Computed values

When the reaction MoOCl3* + H2 → MoHOCl2* + HCl on amorphous Ta2O5 surface of 4.7 OH/nm² carrying the O-MoOCl3* product of the MoOCl4 step O-H* + MoOCl4 → O-MoOCl3* + HCl (1.27 nm² surface unit cell, gas-phase pressure of 10 Pa) is calculated with transition-state theory on r2SCAN+rVV10 (remark: not checked against measurements; a lower path may exist; one patch of a glass that a learned potential made; the precursor's own reaction is doubtful; the slab has a lower form), the activation energy for reaction out of the adsorbed state from the Arrhenius equation at 250 °C is 0.96 eV, the log10 of the pre-exponential factor for the reaction from the adsorbed state in s⁻¹ at 250 °C is 10.4, the log10(k/s⁻¹) from the adsorbed state at 250 °C is 1.2, the lg(k_rev/s⁻¹), T = 250 °C is 8.8 and the log10 γ (γ = reaction probability per collision) at 250 °C is -11.9.
When tricarbonyl(trimethylenemethane)ruthenium adsorbed on Mo(110) + (2×1)-O(3-fold hollow) at θ = 1/2 (surface cell area 1.12 nm²) is calculated with optB88-vdW//r2SCAN+rVV10 (remark: not checked against measurements; a lower, reacted state exists), the E_ads of the molecule (negative = bound) is -0.71 eV.
When the reaction Ru(acac)3 → Ru(acac)2* + acac* (Ru(acac)3 = tris(acetylacetonato)ruthenium) at a full inhibitor layer of acetic acid (bound by AcOH → C2H3O2* + ½ H2; 7.6 per nm²), less one molecule per cell, on clean Ru(0001) (1.57 nm² surface unit cell, gas-phase pressure of 10 Pa) is calculated with transition-state theory on optB88-vdW//r2SCAN+rVV10 (remark: not checked against measurements; a surface atom is drawn up, over an unknown barrier; from a constrained structure, not a true saddle; with estimated vibrations), the log10(k/s⁻¹) from the adsorbed state at 250 °C is -49.3.
When the reaction [C4H9S]* + Ru(EtCp)(NC4H4) → EtCp* + [C4H9S]Ru(NC4H4) (Ru(EtCp)(NC4H4) = (ethylcyclopentadienyl)(pyrrolyl)ruthenium) at a full inhibitor layer of butanethiol (bound by BuSH → C4H9S* + ½ H2; 6.1 per nm²) on clean Cu(111) (surface cell area 1.48 nm²) is calculated with r2SCAN+rVV10 (remark: not checked against measurements; a structure isn't fully relaxed; a surface atom is drawn up, over an unknown barrier; an inhibitor lifts off the surface, over an unknown barrier; from a constrained structure, not a true saddle), the ΔE‡ relative to the separated reactants is 4.85 eV and the activation barrier from the adsorbed state is 5.24 eV.
When the reaction Mo(PhEt)2 → Mo(PhEt)* + PhEt (Mo(PhEt)2 = bis(ethylbenzene)molybdenum) on hydroxylated α-cristobalite SiO2(101) (4.9 single silanols/nm²) (surface cell area 1.63 nm²) is calculated with optB88-vdW//r2SCAN+rVV10 (remark: r2SCAN+rVV10 missed its lab check on barriers; a lower path may exist; the products lie above the transition state), the activation barrier from the adsorbed state is 2.33 eV and the ΔE‡ relative to the separated reactants is 1.12 eV.
We ran rev-vdW-DF2//r2SCAN+rVV10 on the reaction HfCpCl3 → C5H4Cl3Hf* + H* (by C-H scission; HfCpCl3 = trichloro(cyclopentadienyl)hafnium) at a full inhibitor layer of butanethiol (bound by BuSH → C4H9S* + ½ H2; 6.1 per nm²) on bare W(110) (1.48 nm² cell) (remark: not checked against measurements; from a constrained structure, not a true saddle; the inhibitors move aside, over an unknown barrier) and found that its ΔE‡ relative to the separated reactants is 5.08 eV, its activation barrier from the adsorbed state is 5.37 eV and its TS energy on the inhibited surface relative to that on the uninhibited surface, each at its best site is 7.53 eV.
We ran HSE06-D3(BJ)//r2SCAN+rVV10 on the reaction N-H* + HfCl4 → N-HfCl3* + HCl at a full inhibitor layer of butanethiol (bound by BuSH + NH2* → C4H9S* + NH3; 3.8 per nm²), less one molecule per cell, on aminated monoclinic HfO2(001), with 3.8 bridging NH2 and 3.8 bridging OH per nm² (1.06 nm² cell) (remark: not checked against measurements; the slab has a lower form) and found that its energy of the separated products relative to the separated reactants is -0.48 eV.
When MoCl5 adsorbed on a full inhibitor layer of pyridine (bound by pyridine → C5H4N* + H*; 2.0 per nm²) on amorphous MoO3 surface bearing 4.1 OH groups per square nanometer, a model of the native oxide on Mo metal (1.46 nm² surface unit cell, gas-phase pressure of 10 Pa) is calculated with transition-state theory on r2SCAN+rVV10 (remark: not checked against measurements; its electronic state is in doubt; one patch of a glass that a learned potential made; with estimated vibrations), the common logarithm of the fraction of sites occupied by the intact molecule at equilibrium at 400 °C, disregarding reactions is 0.0.
We ran ωB97M-V//r2SCAN+rVV10 on the reaction [C6H12BO2]* + Ru(tmm)(CO)3 → [C6H12BO2]Ru(tmm)(CO)2* + CO (Ru(tmm)(CO)3 = tricarbonyl(trimethylenemethane)ruthenium) at a full inhibitor layer of pinacolborane (bound by HBpin + H* → BC6H12O2* + H2; 1.7 per nm²) on NH2/NH-terminated amorphous Si3N4 (4.3 NH2/nm², 4.3 NH/nm²) (surface cell area 1.16 nm²) (remark: not checked against measurements; its edge-sharing tetrahedra may be unusually reactive; one patch of a glass that a learned potential made; the slab has a lower form) and found that its ΔE‡ relative to the separated reactants is 1.23 eV, its activation barrier from the adsorbed state is 1.87 eV, its energy of the adsorbed products relative to the separated reactants is 0.83 eV and its energy of the separated products relative to the separated reactants is 0.84 eV.
When the reaction Si-H* + MoOCl4 → Si-MoOCl3* + HCl on H–Si(110) (every top-layer Si singly H-terminated) (1.25 nm² surface unit cell, gas-phase pressure of 10 Pa) is calculated with transition-state theory on optB88-vdW//r2SCAN+rVV10 (remark: r2SCAN+rVV10 missed its lab check on sticking probabilities; a lower path may exist; a spin crossing wasn't calculated; an electron probably moves on adsorption; its electronic state is in doubt), the activation energy for reaction out of the adsorbed state from the Arrhenius equation at 250 °C is 1.52 eV and the log10(k/s⁻¹) from the adsorbed state at 250 °C is 0.2.
We ran rev-vdW-DF2//r2SCAN+rVV10 on the reaction MoCl5 → MoCl4* + Cl* at a full inhibitor layer of butanethiol (bound by BuSH → C4H9S* + ½ H2; 6.5 per nm²), less one molecule per cell, on clean NiAl(110) (surface cell area 0.92 nm²) (remark: not checked against measurements; the inhibitors move aside, over an unknown barrier; the reference layer relaxed to a lower form) and found that its energy of the adsorbed products relative to the separated reactants is -0.47 eV.
When the reaction Ru(acac)2* + H2 → RuH(acac)* + Hacac on amorphous WO3 with 4.1 OH per nm² (a model of tungsten's native oxide), carrying the product of O-H* + Ru(acac)3 → O-Ru(acac)2* + Hacac (1.46 nm² cell, gas at 10 Pa) is calculated with transition-state theory on optB88-vdW//r2SCAN+rVV10 (remark: not checked against measurements; an approximate top, which may be no true saddle; an unconfirmed saddle; one patch of a glass that a learned potential made; the precursor's own reaction is doubtful; with estimated vibrations), the activation energy for reaction out of the adsorbed state from the Arrhenius equation at 250 °C is 1.46 eV, the log10(k/s⁻¹) from the adsorbed state at 250 °C is -2.6, the lg(k_rev/s⁻¹), T = 250 °C is 9.0 and the log10 γ (γ = reaction probability per collision) at 250 °C is -15.6.